Calculated properties

a-InGaZnO4 model prepared by cooling at 3 K/ps, O atom (bonded to 1 In, 2 Ga and 1 Zn; 2.79 Å from the defect) at an O vacancy holding one H (charge +1; as H on metal; the missing O was bonded to 2 Ga and 1 Zn; nearest metals Ga at 1.8 Å, Ga at 2.0 Å, Zn at 2.7 Å, Zn at 2.9 Å and Zn at 3.2 Å) by HSE06 on r²SCAN geometries (remark: such values missed their lab check; a learned potential made the glass) → ¹⁷O NMR quadrupolar coupling parameter C_Q 2.39 MHz
amorphous In-Ga-Zn-O (In:Ga:Zn = 1:3:6), O atom (bonded to 3 Ga and 1 Zn at 1.87 to 2.03 Å), quenched sample no. 2, free of defects by r²SCAN (remark: such values missed their lab check; a learned potential made the glass) → ¹⁷O NMR quadrupolar coupling parameter C_Q -2.01 MHz, η (EFG) 0.38